Calculated properties

formula  system  method  remark  core-level C 1s binding energy (from the vacuum level of the adsorbate-free surface, calibrated to one measured line) [eV]
hydroxylated monoclinic HfO2(-111), with 2.3 terminal OH, 2.3 bridging OH and 2.3 H2O per nm²  C atom (in C2H6Al; bonded to 3 H and Al; C-Al 1.98 Å) of the adsorbed product of the step O-H* + AlMe3 → O-AlMe2* + CH4, coverage 0.76 per nm²  HSE06 ΔSCF on r2SCAN+rVV10 geometries  its lab check passed, but had no case like this; the product may have lower forms  288.24
bare β-Si3N4(0001)  C atom (bonded to 2 H, N and C; C-N 1.49 Å, C-C 1.52 Å) of intact adsorbed SiH2(NEt2)2, coverage 0.67 per nm²  HSE06 ΔSCF on r2SCAN+rVV10 geometries  its lab check passed, but had no case like this; the surface is metastable, as it has a lower form; partly dissociated, with a bond stretched by over 18%; at best metastable, as a reacted form is lower  290.80
α-cristobalite SiO2(101) slab with single (Q3) silanols at a coverage of 4.9 nm⁻²  C atom (in C8H19HfN2O2; bonded to 3 H and N; one of 2 alike) of the adsorbed product of the step O-Hf(NEtMe)3* + AcOH → O-Hf(NEtMe)2(OAc)* + HNEtMe (earlier: Hf(NEtMe)4 binds at O-H and loses NEtMe as HNEtMe), adsorbate coverage of 0.61 per nm²  r2SCAN ΔSCF on r2SCAN+rVV10 geometries  its lab check passed, but had no case like this; the product may have lower forms  290.57
hydroxyl-terminated α-Al2O3(0001) at a bridging OH coverage of 15.3 nm⁻²  C atom (in a molecule with no bond to the surface; bonded to 3 H and C) of intact adsorbed SiMe3(OEt), adsorbate coverage of 0.73 per nm²  HSE06 ΔSCF on r2SCAN+rVV10 geometries  its lab check passed, but had no case like this  289.71